Calculated properties

compound  space group  system  theory  remark  result
Hf$_{4}$Ti$_{3}$N$_{7}$  C2/m, monoclinic  +1% uniaxial strain along [010]  r2SCAN meta-GGA  -  lattice parameter a 13.64 Å; unit-cell parameter b 3.148 Å; unit-cell edge length c 7.633 Å; density ρ 10.47 g cm⁻³; mean nearest-neighbour distance 2.168 Å; shortest bond length from Ti to its first coordination sphere 2.157 Å
Sr$_{3}$ZrTi$_{2}$O$_{9}$  P-3m1, trigonal  -  rigid-ion Morse (force field)  -  Voigt–Reuss–Hill shear modulus 92.40 GPa; VRH-averaged elastic modulus E 234.7 GPa; second-order elastic constant C$_{11}$ 297.7 GPa; second-order elastic constant C$_{12}$ 110.1 GPa; second-order elastic constant C$_{13}$ 102.3 GPa; second-order elastic constant C$_{33}$ 307.3 GPa
Al3B5N4P4  Cm  -  LAK  -  density of electronic states g(E) within roughly 0.4 eV on either side of the Fermi level 0.114 states/eV per atom
BiSbSeTe$_{2}$  P2$_{1}$/m, monoclinic  -  HSE06+D3(BJ)  -  calculated minimum direct band gap 0.595 eV
ordered Ge$_{0.5}$Si$_{2.5}$N$_{4}$  Pm, monoclinic  -1.6% biaxial strain in the (001) plane  HSE06@PBE  -  calculated minimum direct band gap 5.868 eV
ordered Hf$_{0.5}$Zr$_{0.5}$O$_{2}$  Pmmn, orthorhombic  +1.6% uniaxial strain along [100], other dimensions held  SevenNet-l3i5 (machine-learned potential)  -  energy difference ΔE with respect to the unstrained lattice 3.057 meV atom⁻¹; applied uniaxial stress (σ > 0 for tension) 5.244 GPa
LuTiO3Cl  C2/m  +1.6% biaxial strain in the (010) plane, other dimensions held  DFT (PBE)  -  calculated minimum direct band gap 3.083 eV
PbSe  -  two-dimensional crystal  DFT-LDA  doubtful  E$_{vac}$ − E$_{CBM}$ 2.91 eV
ordered Al$_{1.5}$Ga$_{0.5}$O$_{3}$  R3, rhombohedral  -1% biaxial strain in the (0001) plane  DFT (PBEsol)  -  lattice strain Δd/d$_{0}$ of the (0001) planes 0.575 %
Pb3C2Ge  P3m1  +1.5% biaxial strain in the (0001) plane, other dimensions held  DFT (PBE)  doubtful  energy difference ΔE with respect to the unstrained lattice 3.615 meV atom⁻¹
Ba2InSbSe5  Cmc21  +0.75% uniaxial strain along [001]  PBE0@PBE  -  calculated minimum direct band gap 2.641 eV
CsCl-type CsBr  -  -  r2SCAN meta-GGA  doubtful  harmonic mean of the directional hole effective masses 1.331 m_0